Simulation summary

When Al2C3Cr6Ga [C2/m, No. 12] is calculated with PBEsol, the average distance d_avg from Al to the 12 nearest atoms is 2.749 Å and the average distance d_avg from Ga to the 12 nearest atoms is 2.747 Å.